monoclinic Au2PdZn6 (space group C2/m, monoclinic), (100) surface plane, 8.3-Å-thick slab
functional: r²SCAN
workfunction: 4.23 eV

MnCo5 (space group P4/mmm), (110) surface, 6.9 Å film
functional: r²SCAN
workfunction: 4.25 eV

YZrAs (space group P4/nmm), (100) surface, 8.1 Å film
functional: HSE06
workfunction: 3.64 eV

AuIrSn4, slab model of the (101) surface, ~11 Å slab cut parallel to the {111} planes of the cubic parent structure
functional: LDA
workfunction: 4.28 eV

Ca2Cu3Ge (space group P63/mmc), (10-10) surface, 13.8 Å film
functional: r²SCAN
workfunction: 2.63 eV

hexagonal IrMn5 (space group P-62m, hexagonal), (10-10) surface plane, 15.1-Å-thick slab
functional: OFR2
workfunction: 4.35 eV

monoclinic Al7Co2Fe2 (space group C2/m, monoclinic), (100) surface plane, 8.9-Å-thick slab
functional: HSE06
workfunction: 4.01 eV

monoclinic CuNi (space group C2/m, monoclinic), (001) surface plane, 3.8-Å-thick slab
functional: LDA
workfunction: 5.38 eV

rhombohedral Pd2Te3 (space group R-3m, rhombohedral), (11-20) surface plane, 6.0-Å-thick slab
functional: GGA-PBEsol
workfunction: 4.74 eV

hexagonal Al4MgSr (space group P6/mmm, hexagonal), (10-10) surface plane, 12.0-Å-thick slab
functional: HLE17
workfunction: 4.78 eV

orthorhombic B3CV3 (space group Cmcm, orthorhombic), (001) surface plane, 7.4-Å-thick slab
functional: r²SCAN
workfunction: 4.52 eV

tetragonal GeMnSc (space group P4/nmm, tetragonal), (001) surface plane, 6.7-Å-thick slab
functional: optB86b-vdW
workfunction: 3.32 eV

BaIrAs2 (space group Cmcm), (001) surface, 6.8 Å film
functional: r²SCAN
workfunction: 3.29 eV

monoclinic CuMnSrTe3 (space group P2_1/m, monoclinic), (010) surface plane, 8.3-Å-thick slab
functional: HSE06
workfunction: 4.80 eV

orthorhombic KPtRbTe2 (space group Imm2, orthorhombic), (100) surface plane, 4.0-Å-thick slab
functional: vdW-DF2
remark: doubtful
workfunction: 3.39 eV

rhombohedral Bi2SbTe (space group R-3m, rhombohedral), (11-20) surface plane, 11.5-Å-thick slab
functional: HSEsol
remark: doubtful
workfunction: 4.35 eV

CaNiGe (space group P4/nmm), (100) surface, 6.2 Å film
functional: HISS
workfunction: 3.17 eV

monoclinic Se8SnTi2Zr (space group P2/m, monoclinic), 2D sheet, 1 layer thick
functional: LDA
remark: doubtful
workfunction: 5.89 eV

monoclinic FeN2Sr (space group P2_1/c, monoclinic), (010) surface plane, 15.3-Å-thick slab
functional: r²SCAN+rVV10
workfunction: 2.53 eV

MgNb2Ir3 (space group P4/mmm), (110) surface, 8.2 Å film
functional: HSE03
workfunction: 4.50 eV

hexagonal Mg3Rh2Y3Zn (space group P-62m, hexagonal), (10-10) surface plane, 19.2-Å-thick slab
functional: GGA-PBEsol
workfunction: 3.16 eV

Al4CoCu2, slab model of the (100) surface, film thickness ~12 Å, plane indexed on the ordered lattice, Mg replacing the outermost Al atoms
functional: HSEsol
workfunction: 3.62 eV

monoclinic S4SnTa (space group C2/m, monoclinic), 2D sheet, 3L
functional: rev-vdW-DF2
remark: doubtful
workfunction: 5.98 eV

tetragonal Rh2Sn2Sr (space group I4/mmm, tetragonal), (101) surface plane, 4.1-Å-thick slab
functional: r²SCAN
workfunction: 4.48 eV

tetragonal Ir2Rh (space group I4_1/amd, tetragonal), (001) surface plane, 11.4-Å-thick slab
functional: r²SCAN
workfunction: 5.36 eV

AgW5, slab model of the (010) surface, ~14 Å slab cut parallel to the {100} planes of the cubic parent structure
functional: HSE06
workfunction: 4.32 eV

tetragonal ordered SrMg0.8Zn0.2 (space group P4/mmm, tetragonal), (101) surface plane, 11.9-Å-thick slab
functional: r²SCAN
workfunction: 2.87 eV

monoclinic Nb2RhS6 (space group C2/m, monoclinic), 2D sheet, 1 layer thick
functional: rMS-RPBEl
remark: doubtful
workfunction: 5.85 eV

tetragonal Al4LaNb2 (space group I4/mmm, tetragonal), (100) surface plane, 14.0-Å-thick slab
functional: SG4
workfunction: 4.17 eV

W2Mo (space group I4/mmm), (110) surface, 11.1 Å film
functional: HSE06
workfunction: 4.82 eV

Zr4SnPN2 (space group P-6m2), (11-20) surface, 8.3 Å film
functional: HSE06
workfunction: 3.28 eV

monoclinic Se6Sn2V (space group C2/m, monoclinic), 2D sheet, 1 layer thick
functional: LDA
workfunction: 5.73 eV